First-principles data

crystal  symmetry  case  method  result
(11-20) ZrHf surface  P-6m2  4.8 Å slab  PW91  work function 3.28 eV
MoSeTe  P-3m1  2D slab, 3-layer  LDA  calculated smallest direct gap 1.357 eV
(11-20) TaScBa<sub>2</sub>S<sub>6</sub> surface  R-3  14.1 Å slab  GGA-PBE  electron affinity 4.91 eV
AlCl3  C2/m  sheet, 2 layers  optB88-vdW  cleavage energy 0.30 J/m2
nickeline (NiAs)  -  (11-20) surface plane, 3.6 Å slab  revPBE  density of states within about 0.4 eV of the Fermi level 0.561 states/eV per atom
Al<sub>3</sub>ScY<sub>2</sub>N<sub>6</sub>  Pmmm  -  PET-OMat-S (machine-learned potential)  highest zone-centre vibration of the computed cell 699.3 cm⁻¹
(001) Nb<sub>3</sub>N<sub>5</sub> surface  Cmcm  10.3 Å slab  GGA-PBE  surface energy 1.32 J/m2
Ta<sub>4</sub>AsP<sub>3</sub>  C2  -  GGA-PBE  mean distance from As to its 6 nearest neighbours 2.585 Å; mean distance from P to its 6 nearest neighbours 2.555 Å